Computed values

Formula  Space group  Case  Functional  Remark  Result
magnesium orthosilicate  P-3m1, trigonal  gallium-for-magnesium substitution (site 1 of 2), site fraction 1/12  r²SCAN+SOC  -  total magnetization of the cell 0.999 μB; largest single-site spin moment (m_max) 0.494 μB; maximum absolute m_orb over all atomic sites 0.000 μB
Cs2NiP2S6  P21/c  Ba substituting for Cs, 1 in 8  r²SCAN+rVV10  -  total magnetization of the cell 7 μB; largest single-site spin moment (m_max) 1.415 μB
Hf2TiCrN4  I-4m2, tetragonal  iron-for-chromium substitution, site fraction 1/4  r²SCAN+rVV10  doubtful  total magnetization of the cell 12.63 μB
TiMnO4  Cccm  neutral Ti-on-Mn antisite, 36-atom cell  DFT (PBEsol)  -  total magnetization of the cell 15 μB; largest single-site spin moment (m_max) 2.470 μB
ordered GaSe0.25S0.75  P-6m2, hexagonal  lead-for-gallium substitution (site 4 of 4), site fraction 1/24  DFT-LDA  doubtful  total magnetization of the cell 0.249 μB; largest single-site spin moment (m_max) 0.030 μB
SnZnSe2  Pmmn  neutral O interstitial, 32-atom cell  vdW-DF-C09  -  total magnetization of the cell 0.001 μB; largest single-site spin moment (m_max) 0.000 μB
Sr2SbSnP  P-1, triclinic  cadmium-for-antimony substitution, site fraction 1/6  TM  -  total magnetization of the cell 0.970 μB
α-PbO2-type tin dioxide  Pbcn, orthorhombic  lutetium-for-tin substitution, doped with 12.5% lutetium  DFT (PBEsol)  -  total magnetization of the cell 1 μB; largest single-site spin moment (m_max) 0.138 μB
nickel germanate  Fd-3m, cubic  gold-for-nickel substitution, site fraction 1/8  PBEsol+U  doubtful: the moment doesn't fit the electron count, so bands are partly filled on this k-mesh  total magnetization of the cell 14.37 μB; largest single-site spin moment (m_max) 1.738 μB
ordered Ga0.375Al0.625As  Pm, monoclinic  neutral arsenic vacancy (site 3 of 8), 32 atoms per supercell  DFT (PBEsol)  doubtful: the moment doesn't fit the electron count, so bands are partly filled on this k-mesh  total magnetization of the cell 0.556 μB; largest single-site spin moment (m_max) 0.063 μB
α-copper(II) orthovanadate  P-1, triclinic  manganese-for-copper substitution (4-fold site), site fraction 1/6  GAM  doubtful: the moment doesn't fit the electron count, so bands are partly filled on this k-mesh  total magnetization of the cell 5.054 μB; largest single-site spin moment (m_max) 3.768 μB
strontium tungstate  C2/c, monoclinic  platinum-for-tungsten substitution, site fraction 1/4  TASK  -  total magnetization of the cell 1.995 μB; largest single-site spin moment (m_max) 0.660 μB
Y2RuCoSi2  P-4m2  neutral Co-on-Y antisite, 24-atom cell  DFT (PBEsol)  doubtful  total magnetization of the cell 1.27 μB; largest single-site spin moment (m_max) 1.503 μB
Pb2Sn4Se5Te  P3m1  In substituting for Sn (site 2 of 4), 1 in 12  DFT (PBEsol)  doubtful: the moment doesn't fit the electron count, so bands are partly filled on this k-mesh  total magnetization of the cell 0.536 μB; largest single-site spin moment (m_max) 0.102 μB
Na2SVO4F3  P-1  neutral H interstitial, 44-atom cell  r²SCAN+D3(BJ)  -  total magnetization of the cell 9 μB; largest single-site spin moment (m_max) 1.863 μB
nickel tungstate  P2/c, monoclinic  gold-for-nickel substitution, site fraction 1/4  optPBE-vdW  not the ground state; doubtful: the moment doesn't fit the electron count, so bands are partly filled on this k-mesh  total magnetization of the cell 1.817 μB; largest single-site spin moment (m_max) 1.536 μB
ilmenite-type zinc metagermanate  -  chromium-for-zinc substitution, site fraction 1/8  DFT (PBEsol)  doubtful: the moment doesn't fit the electron count, so bands are partly filled on this k-mesh  total magnetization of the cell 3.482 μB; largest single-site spin moment (m_max) 2.894 μB
aluminum tetraoxycarbide  Cmc21, orthorhombic  lead-for-aluminum substitution (site 3 of 3), doped with 12.5% lead  DFT (PBEsol)  -  total magnetization of the cell 1 μB; largest single-site spin moment (m_max) 0.329 μB
Ba4Au2AsP  P2/m  neutral Cu interstitial, 32-atom cell  r²SCAN+D3(BJ)-ATM  doubtful  total magnetization of the cell 0.214 μB; largest single-site spin moment (m_max) 0.008 μB
K2H2FeOF5  C2/c, monoclinic  neutral native oxygen interstitial, 44 atoms per supercell  r²SCAN+rVV10  -  total magnetization of the cell 20 μB; largest single-site spin moment (m_max) 4.137 μB
BaCaMnTe3  Cmcm, orthorhombic  antimony-for-tellurium substitution (6-fold site), site fraction 1/18  r2SCAN meta-GGA  not the ground state  total magnetization of the cell 29 μB; largest single-site spin moment (m_max) 4.449 μB
CrVP2O8F2  P-1, triclinic  neutral chromium-on-phosphorus antisite, 28 atoms per supercell  MGGAC  -  total magnetization of the cell 7 μB; largest single-site spin moment (m_max) 2.806 μB
MgP2  Pna21, orthorhombic  neutral phosphorus vacancy (site 2 of 2), 48 atoms per supercell  N12  -  total magnetization of the cell 1 μB; largest single-site spin moment (m_max) 0.176 μB
ilmenite-type ZnSiO3  R-3  Ru substituting for Si, 1 in 8  optB86b-vdW  -  total magnetization of the cell 2 μB; largest single-site spin moment (m_max) 1.393 μB